Calculated properties

a collision-limit estimate on CCSD(T)//PBE0-D3(BJ) predicts that the gas-phase reaction Se(OEt)2 → Se(OEt) + OEt (remark: not checked against measurements) has a log₁₀ of the upper-bound high-pressure-limit rate coefficient in s⁻¹ at 200 °C of -6.9, a log₁₀ of the upper-bound high-pressure-limit rate coefficient in s⁻¹ at 300 °C of -2.2 and a log₁₀ of the upper-bound high-pressure-limit rate coefficient in s⁻¹ at 400 °C of 1.2.